| compound | symmetry | system | theory | remark | result | experiment |
|---|---|---|---|---|---|---|
| tetragonal CaPdPtGe₂ | P4/nmm, #129 | (100) surface plane, film 6.5 angstroms in thickness | HSE06 | doubtful | DOS near E_F (about ±0.2 eV) 0.471 states/eV per atom | - |
| monoclinic Ge₅Si | P2₁, #4 | - | HSE06 | - | V/N 20 Å³ per atom | - |
| Nb2Ti3C5 | C2/m | (100) surface, 8.9 Å film | HSE06 | - | calculated electronic band gap 0.0 eV | - |
| tetragonal CdZn₂SSe₂ | I4̄m2, #119 | (100) surface plane, film 4.0 angstroms in thickness | r²SCAN | - | electron affinity χ 3.3 eV | - |
| orthorhombic CaMgSb₂ | Pmmn, #59 | neutral hydrogen interstitial (Hᵢ), 32-atom supercell | HSE06 | - | calculated energy of the lowest unoccupied state relative to the highest occupied state 0.000 eV | - |
| monoclinic Cu₂HgSiS₃Se | Cm, #8 | (010) surface plane, film 15.5 angstroms in thickness | r²SCAN+D3(BJ) | - | surface energy 0.7 J/m² | - |
| tetragonal Mg₂Au₉Ag | P4/mmm, #123 | lead-for-magnesium substitution (PbMg), 1 in every 4 substituted | HSE06 | - | substitution energy E_sub 2.2 eV | - |
| wurtzite-stannite MgCu₂SiS₄ | - | gallium-for-silicon substitution (GaSi), 1 in every 4 substituted | HSE06 | - | calculated maximum gap around the Fermi energy 2.958 eV; calculated energy of the lowest unoccupied state relative to the highest occupied state 0.000 eV | undoped MgCu2SiS4 (orthorhombic, Pmn21): band gap = 3.2 eV |
| orthorhombic HfCoSi | Pnma, #62 | (001) surface plane, film 3.5 angstroms in thickness | LDA | doubtful: it includes the strain energy of another functional's geometry | surface energy 2.8 J/m² | - |
| PbHg4Se5 | Imm2 | (100) surface, 8.8 Å film | LDA | - | calculated electronic band gap 1.1 eV | - |
| tetragonal Au₈Sb | I4/mmm, #139 | (110) surface plane, film 12.6 angstroms in thickness | r²SCAN | - | WF 5.0 eV | - |
| BaSbAs | P21/m | - | r²SCAN-L | - | calculated electronic band gap 0.0 eV | - |
| Cd4O2SeS | I-4 | - | mTASK | - | conduction-band effective mass 0.16 m0 | - |
| monoclinic BaH₂O₇Br₂ | C2/c, #15 | selenium-for-oxygen substitution (SeO) (site 4 of 4), 1 in every 14 substituted | r²SCAN | - | a 13.34 angstrom; lattice parameter b 8.544 angstrom; c 9.395 angstrom; avg. dopant–NN distance 2.299 angstrom; per-atom volume change ΔV/V_0 11.95 % | - |
| rhombohedral Zn₄STe₃ | R3m, #160 | - | HSE06 | - | calculated maximum gap around the Fermi energy 1.399 eV; calculated energy of the lowest unoccupied state relative to the highest occupied state 1.399 eV | - |
| cubic Ra₂ScWO₆ | Fm3̄m, #225 | tantalum-for-tungsten substitution (TaW), 1 in every 4 substituted | r²SCAN+SOC | - | DOS near E_F (about ±0.4 eV) 0.274 states/eV per atom | - |